Calculated properties

[DFT (LDA)] (110)-oriented GeNiSi surface in F-43m, 9.8 Å thin film: work function Φ = 4.95 eV
[DFT-r2SCAN] alpha-yttrium trialuminide: electronic density of states near the Fermi level (within about 0.4 eV) = 0.298 states/eV per atom
[DFT-PBE] Ga3AlS6 in Cm, (010) surface, 3.7 Å film: EA = 4.30 eV
[DFT-r2SCAN] BAl3P2As2 in P3m1, neutral As on the Al site (As_Al) (next to 4 As), 32-atom supercell, referenced to the pure elements (remark: doubtful): formation energy = 2.63 eV